Computed values

[HSE06 ΔSCF on r2SCAN+rVV10 geometries] clean (010) surface of β-Ga2O3, surface Ga atom (bonded to 3 O, and to F of the adsorbate; 0.1 Å above the adsorbate-free surface's top heavy atom) beside reacted MoF6 (split into F4Mo (on Ga and O) and 2 × F (on Ga)), at a coverage of 0.73/nm² (remark: its lab check passed, but had no case like this; the surface is metastable, as it has a lower form; its calibration, in a metal, may not carry over; other products may be lower): core-level Ga 2p3/2 binding energy (from the vacuum level of the adsorbate-free surface, calibrated to one measured line) = 1122.71 eV
[r2SCAN ΔSCF on r2SCAN+rVV10 geometries] pristine GaN (10-10) facet, surface Ga atom (bonded to 3 N, and to C of the adsorbate; 0.2 Å above the adsorbate-free surface's top heavy atom) beside reacted SiHMe3 (split into C2H7Si (on N) and CH3 (on Ga)), at a coverage of 1.01/nm² (remark: its lab check passed, but had no case like this; its calibration, in a metal, may not carry over; other products may be lower): core-level Ga 2p3/2 binding energy (from the vacuum level of the adsorbate-free surface, calibrated to one measured line) = 1121.87 eV